Crystal, Symmetry, System, Functional, Remark, Result
GaIn3As2Sb2, No. 160, under uniaxial strain of +1% in the [11-20] direction, vdW-DF-cx, -, strain-induced change in total energy 0.545 meV atom⁻¹; tension-positive uniaxial stress 0.595 GPa
TaNbW2S8, Cmmm, +1.5% shear strain between [001] and [100], LDA, -, average distance from each atom to its closest neighbor 2.364 Å; minimum distance from W to its nearest neighbors 2.292 Å; longest W bond length in the first coordination shell 2.438 Å
In2PtBi2, C2/c, "+3.6% biaxial strain in the (001) plane, other dimensions held", GGA-PBE, doubtful, density of electronic states g(E) within roughly 0.2 eV on either side of the Fermi level 0.537 states/eV per atom
TiSiC2, No. 156, -, LDA, doubtful: it includes the strain energy of another functional's geometry, E_f -0.1 eV/atom
PdSeS, No. 29, under uniaxial strain of -1.5% in the [010] direction, rev-vdW-DF2, -, volume per atom 20 Å³ per atom
AlWCo6, P-6m2, -, GGA-PBE, -, density of electronic states g(E) within roughly 0.2 eV on either side of the Fermi level 1.123 states/eV per atom; spin polarization P close to the Fermi level -58.50 %; largest atomic spin magnetic moment 1.040 μB
Al3PAs2, P3m1, -, GGA-PBEsol, -, E_f -0.5 eV/atom
NiK2O2, No. 139, "(001) biaxial strain, ε = -3%", PET-OMat-S (machine-learned potential), without LO-TO splitting, highest optical phonon frequency at Γ 768 cm⁻¹
YGaN2, No. 156, -, HSE, -, computed band gap 1.9 eV
Sr2CsAsCl2, No. 187, +2.25% [0001]/[1-100] shear strain, MACE-MPA-0 (machine-learned potential), -, strain-induced change in total energy 0.417 meV atom⁻¹; shear stress 0.164 GPa
ordered Ta0.375Nb0.625P, No. 156, -, GGA-PBE, -, density of electronic states g(E) within roughly 0.4 eV on either side of the Fermi level 0.275 states/eV per atom
InNaO2, No. 166, "(0001) biaxial strain, ε = +2.4%", revPBE+D3, -, electron band mass 0.26 mₑ
Al2CuCo, No. 67, "(001) biaxial strain, ε = -1.5%", PET-OMAD-S (machine-learned potential), -, volume per atom 12 Å³ per atom
In2Ga2SeTe3, Fmm2, at 4.5 GPa, MACE-MPA-0 (machine-learned potential), -, volume per atom 27 Å³ per atom
Al2Ga2N3Sb, No. 156, -, GGA-PBEsol, -, density of electronic states g(E) within roughly 0.2 eV on either side of the Fermi level 0.151 states/eV per atom
NiPtGeSi, No. 6, external pressure of 10 GPa, optB88-vdW, -, density of electronic states g(E) within roughly 0.2 eV on either side of the Fermi level 0.346 states/eV per atom